With r2SCAN, we obtain for ReTa3S6 [P6_322, #182] a shear modulus of 94 GPa. Calculations on Re2MoS4 [P-1, #2] with r2SCAN yield a shear modulus of 39.8 GPa and a Young's modulus of 96.8 GPa. With PBE, we obtain for CuHf [Pm-3m, #221] a shear modulus of 34 GPa and a Young's modulus of 93 GPa. With r2SCAN, we obtain for Zr4Lu4O3 [I4/mmm, #139] (non-spin-polarized) a shear modulus of 49 GPa and a Young's modulus of 128 GPa. With r2SCAN+rVV10, we obtain for CaV2O6 [C2/m] a shear modulus of 28 GPa and a Young's modulus of 67 GPa. Calculations on Nb2B5 [C2/m] with PBE yield a shear modulus of 232 GPa and a Young's modulus of 538 GPa. With r2SCAN, we obtain for Ti3SnB4 [P-6m2] a shear modulus of 160 GPa and a Young's modulus of 375 GPa. Calculations on Ga3CoGd2 [P6/mmm, #191] with r2SCAN yield a shear modulus of 56 GPa and a Young's modulus of 137 GPa.